First-principles data

* GeSi2 (P3m1, trigonal), -1.2% uniaxial strain along [0001]: DFT (r2SCAN) calculated band gap 0.66 eV
* HfPtS6Ti (P3m1, trigonal): GW (G0W0 from PBEsol) calculated band gap 1.20 eV
* In2PbBr2I2 (C2/m): DD-RSH-CAM calculated band gap 2.01 eV
* ordered RbAuSe0.25S0.75 (Imm2, orthorhombic): hybrid DFT (HSE06) calculated band gap 2.85 eV
* SSe3SnZn3 (P3m1, trigonal): hybrid DFT (HSE06) calculated band gap 0.94 eV
* AgCu3LuMg (R3m, rhombohedral): WC calculated band gap 0.00 eV
* Cu2Si (P4/nmm, tetragonal): DFT (LDA) calculated band gap 0.00 eV
* chalcopyrite N2SiZn, +1% biaxial strain in the (001) plane: DD-r2SCANH calculated band gap 5.15 eV
* C3Cd2N6Zn (C2/m, monoclinic): DFT (r2SCAN) calculated band gap 2.73 eV
* 1T-Se2Sn, +1.5% shear strain between [11-20] and [1-100]: DFT (LDA) calculated band gap 0.49 eV; vs experiment: Se2Sn (P-3m1): band gap = 1.0 eV (n-type)
* Cd2Ir (Fm-3m, cubic), on the lattice of IrIn2: hybrid DFT (HSE06) calculated band gap 0.00 eV
* cinnabar (HgS), +0.75% uniaxial strain along [0001]: evGW0@r2SCAN calculated band gap 2.51 eV; vs experiment: unstrained HgS (P3121): band gap = 2.0 eV (red form)